Calculated properties

Formula, Symmetry, Case, Functional, Result
SnS0.25Te0.75, Pnma, random alloy, r²SCAN+rVV10, mean nearest neighbour distances (Sn–S) 2.65 Å; mean nearest neighbour distances (Sn–Te) 2.97 Å
Co2Fe0.75Ta0.25Ga, Fm-3m, randomly substituted solid solution, r2SCAN, mean nearest neighbour distances (Co–Fe) 2.48 Å; mean nearest neighbour distances (Co–Ta) 2.51 Å
TiTeSe, P-3m1, randomly substituted solid solution, r²SCAN+rVV10, mean nearest neighbour distances (Ti–Te) 2.77 Å; mean nearest neighbour distances (Ti–Se) 2.55 Å
SrCu0.767Ag0.233SF, P4/nmm, randomly substituted solid solution, r2SCAN, mean nearest neighbour distances (Ag–Ag) 2.95 Å; mean nearest neighbour distances (Ag–Cu) 2.94 Å; mean nearest neighbour distances (Ag–S) 2.62 Å; mean nearest neighbour distances (Cu–Cu) 2.75 Å; mean nearest neighbour distances (Cu–S) 2.47 Å